First-principles data

crystal, case, method, remark, shortest Rh-Rh bond distance [Å], Rh-Rh bond length (max) [Å], r(Rh_surf–Xe_ads) [Å]
adsorbate-free Rh(111), "surface Rh atom (bonded to 9 Rh, and to Xe of the adsorbate; level with the adsorbate-free surface's top heavy atom) beside reacted XeF2 (split into Xe (on Rh) and 2 × F (on Rh)), coverage 1.01 per nm²", r2SCAN+rVV10, other products may be lower, 2.65, 2.71, 2.94